When Si: the Si(001) surface with 1 Cl, 1 P, 1 Si and 2 H added, structure b3694f is calculated with PBEsol, the energy referenced to the starting point is -3.29 eV.